Calculated properties

1. vanadium chloride (VCl₂) [C2/m], +0.75% biaxial strain in the (001) plane: optB88-vdW net magnetic moment μ 0.00 μ_B/atom
2. magnesium zinc oxide (Mg₃ZnO₄) [R3̄m]: DFT-r2SCAN (remark: doubtful: it includes the strain energy of another functional's geometry) E_f -2.67 eV atom⁻¹